Calculated properties

According to r2SCAN ΔSCF on r2SCAN+rVV10 geometries, a W atom (bonded to 6 F, and to O of the surface) of intact adsorbed WF6 on clean monoclinic HfO2(001) slab (adsorbed at a surface density of 0.95 × 10¹⁴ per cm²) (remark: not checked against measurements; the surface is metastable, as it has a lower form; at best metastable, as a reacted form is lower; a bond of the surface opens; less sure, as electrons probably drifted into a level that the hole pulls down; less sure for a transition metal in a compound) has a W 4f7/2 binding energy shift relative to W bonded to 6 F in gas-phase WF6 of -2.61 eV and a W 4f7/2 core-level shift minus its initial-state part, relative to W bonded to 6 F in gas-phase WF6 of -2.07 eV. At the PBEsol ΔSCF on r2SCAN+rVV10 geometries level, a W atom (in F5W; bonded to 5 F, and to O of the surface) of the adsorbed product of the step O-H* + WF6 → O-WF5* + HF on hydroxylated rutile-phase SnO2(110) with 4.7 on-top OH and 4.7 bridging OH per square nanometre (adsorbed at a surface density of 0.78 × 10¹⁴ per cm²) (remark: not checked against measurements; the product may have lower forms; less sure, as electrons probably drifted into a level that the hole pulls down; less sure for a transition metal in a compound) shows a W 4f7/2 binding energy shift relative to W bonded to 6 F in gas-phase WF6 of -3.30 eV. According to RPBE ΔSCF on r2SCAN+rVV10 geometries, a W atom (in Cl4W; bonded to 4 Cl, and to 5 Co of the surface) of reacted WCl6 (split into Cl4W (on Co) and 2 × Cl (on Co)) on bare Co(0001) (coverage 1.19 per nm²) (remark: not checked against measurements; other products may be lower; about the mean of a spin-split line; less sure for a transition metal in a compound) has a work-function-corrected W 4f7/2 binding energy shift vs. W with 6 bonded Cl neighbours in WCl6 vapour (Φ of the adsorbate-free surface added) of -5.82 eV. At the r2SCAN ΔSCF on r2SCAN+rVV10 geometries level, a W atom (bonded to 6 Cl, and to Ir of the surface) of intact adsorbed WCl6 on clean Ir(111) (adsorbed at a surface density of 0.98 × 10¹⁴ per cm²) (remark: not checked against measurements; at best metastable, as a reacted form is lower; less sure for a transition metal in a compound) shows a work-function-corrected W 4f7/2 binding energy shift vs. W with 6 bonded Cl neighbours in WCl6 vapour (Φ of the adsorbate-free surface added) of -4.46 eV, a tungsten 4f7/2 chemical shift (initial-state part, relative to tungsten bonded to 6 Cl in WCl6 vapour, after adding the work function of the surface without adsorbates) of -1.53 eV and a final-state (FS) term of the W 4f7/2 CLS (ref. W bound to 6 Cl in WCl6 gas, adsorbate-free surface WF added) of -2.93 eV. According to RPBE ΔSCF on r2SCAN+rVV10 geometries, a W atom (bonded to 5 Cl, and to N of the surface) of intact adsorbed WCl5 on clean TiN(100) slab (adsorbed at a surface density of 0.86 × 10¹⁴ per cm²) (remark: not checked against measurements; about the mean of a spin-split line; less sure for a transition metal in a compound) has a work-function-corrected W 4f7/2 binding energy shift vs. W with 6 bonded F neighbours in WF6 vapour (Φ of the adsorbate-free surface added) of -10.44 eV. According to r2SCAN ΔSCF on r2SCAN+rVV10 geometries, a W atom (in F4HO2W; bonded to 4 F and O, and to O of the surface) of the adsorbed product of the step O-WF5* + H2O2 → O-WF4(OOH)* + HF (earlier: WF6 binds at O-H and loses F as HF) on (101) surface of α-cristobalite SiO2 with a single-silanol density of 4.9 nm⁻² (adsorbed at a surface density of 0.61 × 10¹⁴ per cm²) (remark: not checked against measurements; the product may have lower forms; less sure, as electrons probably drifted into a level that the hole pulls down; less sure for a transition metal in a compound) has a W 4f7/2 binding energy shift relative to W bonded to 6 F in gas-phase WF6 of -2.99 eV and a W 4f7/2 core-level shift minus its initial-state part, relative to W bonded to 6 F in gas-phase WF6 of -1.48 eV.